Computed values

Na8SeS3 (Pm-3m, cubic)
functional: optB88-vdW
remark: doubtful: it includes the strain energy of another functional's geometry
energy of mixing from Na2S and Na2Se in the Fm-3m structure: 0.897 meV/atom